Simulation summary

Ba3HfTiO7 (space group I4mm) (on the lattice of Sr3HfTiO7) was studied in PBE0, where its computed band gap equals 4.10 eV. InLiO₂ (space group I4₁/amd) (+3% biaxial strain parallel to (001)) was studied in PBEsol+D3(BJ), where its V/N equals 11.0 Å^3/atom. 2H AlCu₃ martensite (+1% biaxial strain parallel to (010)) was studied in GGA-PBE, where its V/N equals 12.7 Å^3/atom. Within PBE+D3(BJ), InBNP (space group R3m) is found to have a bulk modulus B0 of 133 GPa. Within r2SCAN0, ordered Sc₀.₇₅Al₀.₂₅N (space group Pmmm) is found to have a computed band gap of 2.34 eV. Within PBE+D3(BJ), ordered TiPtS₀.₅Se₃.₅ (space group P3m1) is found to have a density of electronic states g(E) within roughly 0.4 eV on either side of the Fermi level of 0.328 states/eV per atom. Within r²SCAN, Mg2MnSe3 (space group C2/m) is found to have a largest single-site spin moment (m_max) of 4.380 μB. O₅SiW (space group I4mm) (at 10 GPa) was studied in GGA-PBEsol, where its volumetric change equals -5.806 %. Ta3WSi8 (space group Immm) was studied in DFT-LDA, where its density of electronic states g(E) within roughly 0.4 eV on either side of the Fermi level equals 0.256 states/eV per atom. BiCr₂O₆Y (space group R3) (+2.4% biaxial strain parallel to (0001)) was studied in MACE-MPA-0 (machine-learned potential), where its E_strained − E_unstrained equals 12.33 meV per atom and its mean in-plane stress σ∥ (positive = tensile) equals 6.400 GPa. CdO₂Sn (space group P4/nmm) (at 2 GPa) was studied in DFT-LDA, where its direction-averaged hole mass mh (harmonic mean) equals 0.843 m_0. Within vdW-DF-C09, C₂NbSc (space group R-3m) (+1% biaxial strain parallel to (0001), zero out-of-plane strain) is found to have a DOS(EF) of 0.162 states/eV per atom and an average electron speed at the Fermi level of 5.306 10⁵ m/s. Within GGA-PBE, cubic double perovskite Ba₂BiO₆Sb is found to have a Poisson's ratio (Hill) of 0.288, a polycrystalline P-wave velocity of 5.258 km s⁻¹, a transverse elastic wave velocity in the polycrystal of 2.870 km s⁻¹ and a θD^el of 375.8 K. Mg (space group R-3m) was studied in GGA-PBE, where its computed band gap equals 0.00 eV. Measurements on Mg (hex, P63/mmc) find a band gap of 0 eV (a metal, no gap). O₈Si₂SnZr (space group Immm) (-3% biaxial strain parallel to (001)) was studied in GGA-PBEsol, where its a-axis length equals 5.710 angstrom, its unit-cell edge length b equals 6.170 angstrom, its lattice parameter c equals 6.535 angstrom, its D_calc equals 5.685 g cm⁻³, its average nearest-neighbor distance equals 1.797 angstrom and its minimum first-shell coordination distance d_min of Zr equals 1.992 angstrom. Within MACE-MPA-0 (machine-learned potential), AsGa₂N (space group P3m1) is found to have a C44 of 31.62 GPa.